DFT results

Crystal, Symmetry, System, Functional, Result, experimental value
Y2ZnGa, P4/mmm, -, r2SCAN, volumetric mass density 5.734 g/cm3; average distance from each atom to its closest neighbor 3.085 angstrom; lattice parameter along the a axis 3.564 angstrom; c-axis length 7.135 angstrom; mean Zn-site bond distance (CN = 8) 3.082 angstrom, -
InGa₅N₄As₂, P1, -, r2SCAN, volumetric mass density 6.096 g/cm3; average distance from each atom to its closest neighbor 2.056 angstrom; lattice parameter along the a axis 6.030 angstrom; b 6.068 angstrom; c-axis length 6.073 angstrom; mean nearest-neighbour (NN) distance of indium for a coordination number of 2 2.181 angstrom, -
TaZrC₂, Pmmn, -, r2SCAN, volumetric mass density 10.25 g/cm3; average distance from each atom to its closest neighbor 2.251 angstrom; lattice parameter along the a axis 3.227 angstrom; b 4.583 angstrom; c-axis length 6.486 angstrom; mean Zr-site bond distance (CN = 6) 2.323 angstrom, -
HfSi5C4Ge2, P3m1, -, r2SCAN, volumetric mass density 5.021 g/cm3; average distance from each atom to its closest neighbor 1.979 angstrom; lattice parameter along the a axis 3.308 angstrom; c-axis length 17.88 angstrom; mean Hf-site bond distance (CN = 3) 2.117 angstrom, -
MgZn3S4, P-43m, -3% biaxial strain in the (001) plane, r2SCAN, volumetric mass density 3.659 g/cm3; average distance from each atom to its closest neighbor 2.334 angstrom; minimum first-shell distance around S 2.324 angstrom; distance from S to its farthest first-shell neighbor 2.400 angstrom; strain component in the direction normal to (001) 3.669 %, -
Hg4SeTe3, P-4m2, -, r2SCAN, volumetric mass density 7.724 g/cm3; average distance from each atom to its closest neighbor 2.791 angstrom; lattice parameter along the a axis 4.591 angstrom; mean Hg-site bond distance (CN = 4) 2.806 angstrom, -
SrSiO3, Pm-3m, -1.5% uniaxial strain along [110], r2SCAN, volumetric mass density 5.583 g/cm3; average distance from each atom to its closest neighbor 1.969 angstrom; minimum first-shell distance around Sr 2.551 angstrom; distance from Sr to its farthest first-shell neighbor 2.589 angstrom; ⟨ε⊥⟩ 0.312 %, "unstrained SrSiO3 (monoclinic, C2/c): density = 3.65 g/cm³"
Ti₃AlB, Pm-3m, -, r2SCAN, volumetric mass density 3.906 g/cm3; average distance from each atom to its closest neighbor 2.305 angstrom; lattice parameter along the a axis 4.257 angstrom; mean Al-site bond distance (CN = 12) 3.010 angstrom, -